Sc$_{2}$TeO$_{6}$ (scandium tellurate) in P321; derived from HSE06, and from the study of self-trapping (r2SCAN, with the carrier's self-interaction removed), with any spin-orbit correction; calculated band gap (including any spin-orbit correction) minus the self-trapped hole level depth: 3.05 eV
Na$_{2}$Si$_{25}$C$_{24}$H$_{15}$I in P1; derived from HSE06, and from the study of self-trapping (r2SCAN+rVV10, with the carrier's self-interaction removed), with any spin-orbit correction; calculated band gap (including any spin-orbit correction) minus the self-trapped hole level depth: 1.55 eV